Calculated properties

We ran PBEsol on Sr2RhAuC (P4/mmm, #123) and found that its atomic volume is 22.3 Å³ per atom.

We ran PBE0 on CsTiSe2 (C2/c, #15) and found that its atomic volume is 36.5 Å³ per atom.

We ran r2SCAN+D3(BJ)-ATM on neutral antisite Be on the Ag sublattice in BeAgVO4 (I-4, #82) (supercell size: 35 atoms) and found that its M_tot per cell is 1 Bohr magnetons and its largest atomic spin magnetic moment is 0.213 Bohr magnetons.

We ran PBEsol+DMFT on In at the Ir position (8-fold site) in Ti2FeIr2PdAl2 (P-4m2, #115) (substituted fraction x = 1/8) and found that its largest long-lived d-shell local moment in the paramagnetic state is 0.835 Bohr magnetons and its maximum short-time (τ = 0) d-shell moment is 1.863 Bohr magnetons.

We ran PBEsol on Na4C4PN3 (Fmm2, #42) and found that its enthalpy of formation is 0.13 eV/atom.

When Zr3Te2Se (R32, #155) is calculated with PET-OMAD-S (machine-learned potential), the bulk modulus K is 105 GPa.

When the (1 1 0) MoPAs surface (C2/m, #12) (5.9 Å thick layer) is calculated with HLE17, the electron work function is 5.68 eV.

We ran PBEsol on the (10-10) Y6PdBi2 surface (P-62m, #189) (14.5 Å thick layer) and found that its electronic density of states near the Fermi level (within about 0.2 eV) is 1.357 states/eV per atom.

We ran HSE06+D3(BJ) on Bi at the S position (site 4 of 4) in WVS2Se2 (P1, #1) (substituted fraction x = 1/8) (remark: doubtful: the cells may differ in a second way, such as a distortion that only some of them made, so their differences needn't come from the stated change) and found that its electronic density of states near the Fermi level (within about 0.4 eV) is 0.254 states/eV per atom.

We ran r2SCAN+SOC on AgCu5 (P4/mmm) (remark: doubtful: it includes the strain energy of another functional's geometry) and found that its enthalpy of formation is 0.06 eV/atom.

When Br at the O position (site 2 of 4) in silicon dioxide (SiO2) (Cc, #9) (substituted fraction x = 1/24) is calculated with AM05, the M_tot per cell is 1.001 Bohr magnetons and the largest atomic spin magnetic moment is 0.257 Bohr magnetons.

When AgIn6Au5Sn3 (P1, #1) is calculated with PBEsol, the electronic density of states near the Fermi level (within about 0.4 eV) is 0.343 states/eV per atom.

We ran PBEsol on a neutral Ni monovacancy in Li3SbNi2O6 (C2/m, #12) (supercell size: 36 atoms, reference: pure elements) and found that its ΔEf is 0.74 eV.

We ran LDA on Zr2PtSi2 (P4/mbm, #127) and found that its electronic density of states near the Fermi level (within about 0.4 eV) is 0.460 states/eV per atom.

We ran r2SCAN on In substituting for Pd (site 2 of 4) in WPd9Zn2 (P4/mmm) (1 in 36) and found that its unit-cell parameter a is 3.881 angstrom, its lattice parameter c is 11.76 angstrom, its average distance from the dopant site to its 12 nearest neighbors is 2.780 angstrom and its relative change in volume per atom is 0.615 %.

When Sn substituting for Hg in cinnabar-type HgSe (P3221) (1 in 12) is calculated with r2SCAN+rVV10, the lattice parameter c is 9.955 angstrom, the average distance from the dopant site to its 2 nearest neighbors is 2.869 angstrom and the relative change in volume per atom is -0.538 %.